TaSeS (R-3m, #166) (4 + 4 superlattice) was studied in r2SCAN+D3(BJ), where its crystallographic density Dx equals 7.671 g/cc, its mean distance to the closest neighbouring atom equals 2.528 Å, its a-axis lattice constant equals 3.420 Å, its c-axis lattice parameter equals 74.88 Å, its mean nearest-neighbour (NN) distance of selenium for a coordination number of 3 equals 2.581 Å and its mean nearest-neighbour (NN) distance of sulfur for a coordination number of 3 equals 2.477 Å.

CrFeIrPt (Pmm2, #25) (2 + 2 superlattice) was studied in r²SCAN (remark: not the ground state), where its crystallographic density Dx equals 14.57 g/cc, its mean distance to the closest neighbouring atom equals 2.641 Å, its a-axis lattice constant equals 4.420 Å, its cell parameter along the b axis equals 11.20 Å, its c-axis lattice parameter equals 4.562 Å and its mean nearest-neighbour (NN) distance of iridium for a coordination number of 12 equals 2.706 Å.

Within r²SCAN, CaPt2BiSb (P2_1/m, #11) is found to have a crystallographic density Dx of 10.60 g/cc, a mean distance to the closest neighbouring atom of 2.750 Å, an a-axis lattice constant of 4.990 Å, a cell parameter along the b axis of 4.575 Å, a c-axis lattice parameter of 10.56 Å and a lattice angle β of the conventional cell of 98.72 deg.

NbVFe (P4/mmm) (1 + 1 superlattice) was studied in GGA-PBEsol, where its crystallographic density Dx equals 8.124 g/cc, its mean distance to the closest neighbouring atom equals 2.565 Å, its a-axis lattice constant equals 2.993 Å, its c-axis lattice parameter equals 9.112 Å, its mean nearest-neighbour (NN) distance of vanadium for a coordination number of 14 equals 2.766 Å and its mean nearest-neighbour (NN) distance of niobium for a coordination number of 14 equals 2.805 Å.

IrSnPb (P4/nmm) (1 + 1 superlattice) was studied in r²SCAN, where its crystallographic density Dx equals 12.43 g/cc, its mean distance to the closest neighbouring atom equals 2.792 Å, its a-axis lattice constant equals 4.598 Å, its c-axis lattice parameter equals 6.549 Å, its mean nearest-neighbour (NN) distance of tin for a coordination number of 4 equals 2.722 Å and its mean nearest-neighbour (NN) distance of lead for a coordination number of 4 equals 2.930 Å.

CoNiCuAl3 (Pmmm) (1 + 1 superlattice) was studied in GGA-PBEsol, where its crystallographic density Dx equals 6.076 g/cc, its mean distance to the closest neighbouring atom equals 2.468 Å, its a-axis lattice constant equals 2.875 Å, its cell parameter along the b axis equals 4.072 Å, its c-axis lattice parameter equals 12.24 Å and its mean nearest-neighbour (NN) distance of nickel for a coordination number of 8 equals 2.484 Å.

CoAlSi (P4/nmm, #129) was studied in GGA-PBEsol, where its crystallographic density Dx equals 4.846 g/cc, its mean distance to the closest neighbouring atom equals 2.376 Å, its a-axis lattice constant equals 3.786 Å, its c-axis lattice parameter equals 5.452 Å and its mean nearest-neighbour (NN) distance of silicon for a coordination number of 10 equals 2.552 Å.

Within r2SCAN+D3(BJ), NbSeS (R3m, #160) (1 + 1 superlattice) is found to have a crystallographic density Dx of 5.468 g/cc, a mean distance to the closest neighbouring atom of 2.512 Å, an a-axis lattice constant of 3.396 Å, a c-axis lattice parameter of 18.60 Å, a mean nearest-neighbour (NN) distance of selenium for a coordination number of 3 of 2.605 Å and a mean nearest-neighbour (NN) distance of sulfur for a coordination number of 3 of 2.465 Å.

Au8CuAgIn2 (Pmma, #51) (2 + 2 superlattice) was studied in r²SCAN, where its crystallographic density Dx equals 15.40 g/cc, its mean distance to the closest neighbouring atom equals 2.793 Å, its a-axis lattice constant equals 9.059 Å, its cell parameter along the b axis equals 4.842 Å, its c-axis lattice parameter equals 9.719 Å and its mean nearest-neighbour (NN) distance of silver for a coordination number of 10 equals 2.928 Å.

Within r²SCAN, MoPtSi (Pnma) is found to have a crystallographic density Dx of 12.24 g/cc, a mean distance to the closest neighbouring atom of 2.391 Å, an a-axis lattice constant of 6.029 Å, a cell parameter along the b axis of 3.973 Å, a c-axis lattice parameter of 7.229 Å and a mean nearest-neighbour (NN) distance of platinum for a coordination number of 4 of 2.436 Å.

VZnAlGa (Pmm2, #25) (2 + 2 superlattice) was studied in r²SCAN, where its crystallographic density Dx equals 6.233 g/cc, its mean distance to the closest neighbouring atom equals 2.585 Å, its a-axis lattice constant equals 3.649 Å, its cell parameter along the b axis equals 3.661 Å, its c-axis lattice parameter equals 8.497 Å and its mean nearest-neighbour (NN) distance of gallium for a coordination number of 12 equals 2.737 Å.

Within r²SCAN, Al3Ga3N3P2As (Pm, #6) (1 + 1 superlattice) is found to have a crystallographic density Dx of 4.237 g/cc, a mean distance to the closest neighbouring atom of 2.042 Å, an a-axis lattice constant of 6.112 Å, a cell parameter along the b axis of 3.527 Å, a c-axis lattice parameter of 8.527 Å and a lattice angle β of the conventional cell of 91.20 deg.

Within r²SCAN, ordered LaCN2Br0.5Cl0.5 (Pm, #6) (1 + 1 superlattice) is found to have a crystallographic density Dx of 4.753 g/cc, a mean distance to the closest neighbouring atom of 1.873 Å, an a-axis lattice constant of 5.372 Å, a cell parameter along the b axis of 4.052 Å, a c-axis lattice parameter of 7.714 Å and a lattice angle β of the conventional cell of 100.0 deg.

Within HSE, ordered HfSi0.5Ge0.5O4 (I-4m2, #119) (1 + 1 superlattice) is found to have a crystallographic density Dx of 7.320 g/cc, a mean distance to the closest neighbouring atom of 1.750 Å, an a-axis lattice constant of 6.607 Å, a c-axis lattice parameter of 6.086 Å, a mean nearest-neighbour (NN) distance of silicon for a coordination number of 4 of 1.629 Å and a mean nearest-neighbour (NN) distance of germanium for a coordination number of 4 of 1.728 Å.

Within r²SCAN, BaPbZn2Sb2F2 (P4mm, #99) (1 + 1 superlattice) is found to have a crystallographic density Dx of 6.780 g/cc, a mean distance to the closest neighbouring atom of 2.664 Å, an a-axis lattice constant of 4.348 Å, a c-axis lattice parameter of 9.807 Å, a mean nearest-neighbour (NN) distance of lead for a coordination number of 4 of 2.673 Å and a mean nearest-neighbour (NN) distance of barium for a coordination number of 4 of 2.572 Å.

Within r²SCAN, Au4In4SnBi (P3m1, #156) (2 + 2 superlattice) is found to have a crystallographic density Dx of 10.50 g/cc, a mean distance to the closest neighbouring atom of 2.833 Å, an a-axis lattice constant of 4.481 Å, a c-axis lattice parameter of 28.65 Å, a mean nearest-neighbour (NN) distance of tin for a coordination number of 11 of 3.217 Å and a mean nearest-neighbour (NN) distance of bismuth for a coordination number of 11 of 3.350 Å.

MnPd2Pt2Ni3 (P4/nmm) (2 + 2 superlattice) was studied in GGA-PBEsol, where its crystallographic density Dx equals 13.32 g/cc, its mean distance to the closest neighbouring atom equals 2.601 Å, its a-axis lattice constant equals 3.789 Å, its c-axis lattice parameter equals 14.48 Å, its mean nearest-neighbour (NN) distance of platinum for a coordination number of 12 equals 2.643 Å and its mean nearest-neighbour (NN) distance of palladium for a coordination number of 12 equals 2.637 Å.

Within r²SCAN, Ag2BiSb (Pma2, #28) (2 + 2 superlattice) is found to have a crystallographic density Dx of 9.468 g/cc, a mean distance to the closest neighbouring atom of 2.884 Å, an a-axis lattice constant of 5.868 Å, a cell parameter along the b axis of 7.679 Å, a c-axis lattice parameter of 8.509 Å and a mean nearest-neighbour (NN) distance of bismuth for a coordination number of 12 of 3.427 Å.

Co2NiPdSi4 (P1) (1 + 1 superlattice) was studied in r²SCAN, where its crystallographic density Dx equals 7.123 g/cc, its mean distance to the closest neighbouring atom equals 2.340 Å, its a-axis lattice constant equals 4.515 Å, its cell parameter along the b axis equals 4.515 Å, its c-axis lattice parameter equals 4.522 Å and its mean nearest-neighbour (NN) distance of nickel for a coordination number of 13 equals 2.580 Å.

Within r²SCAN, LaZrCo2Si2 (P-3m1, #164) is found to have a crystallographic density Dx of 6.329 g/cc, a mean distance to the closest neighbouring atom of 2.586 Å, an a-axis lattice constant of 4.146 Å, a c-axis lattice parameter of 7.124 Å and a mean nearest-neighbour (NN) distance of silicon for a coordination number of 4 of 2.458 Å.

Within r²SCAN, Pd6SnPb (R-3m, #166) (2 + 2 superlattice) is found to have a crystallographic density Dx of 12.17 g/cc, a mean distance to the closest neighbouring atom of 2.821 Å, an a-axis lattice constant of 5.710 Å, a c-axis lattice parameter of 27.96 Å, a mean nearest-neighbour (NN) distance of tin for a coordination number of 12 of 2.837 Å and a mean nearest-neighbour (NN) distance of lead for a coordination number of 12 of 2.873 Å.

Within r²SCAN, Ca4AgAuN2 (Amm2) (1 + 1 superlattice) is found to have a crystallographic density Dx of 5.121 g/cc, a mean distance to the closest neighbouring atom of 2.514 Å, an a-axis lattice constant of 4.912 Å, a cell parameter along the b axis of 3.570 Å, a c-axis lattice parameter of 18.24 Å and a mean nearest-neighbour (NN) distance of silver for a coordination number of 2 of 2.829 Å.

Within r2SCAN+D3(BJ), PdTeSe (P-3m1) (4 + 4 superlattice) is found to have a crystallographic density Dx of 7.860 g/cc, a mean distance to the closest neighbouring atom of 2.612 Å, an a-axis lattice constant of 3.908 Å, a c-axis lattice parameter of 20.00 Å, a mean nearest-neighbour (NN) distance of tellurium for a coordination number of 3 of 2.667 Å and a mean nearest-neighbour (NN) distance of selenium for a coordination number of 3 of 2.569 Å.

Within r²SCAN, ordered HfRuSi0.5Ge0.5 (P-6m2, #187) (2 + 2 superlattice) is found to have a crystallographic density Dx of 11.26 g/cc, a mean distance to the closest neighbouring atom of 2.598 Å, an a-axis lattice constant of 4.248 Å, a c-axis lattice parameter of 12.46 Å, a mean nearest-neighbour (NN) distance of germanium for a coordination number of 3 of 2.453 Å and a mean nearest-neighbour (NN) distance of silicon for a coordination number of 3 of 2.453 Å.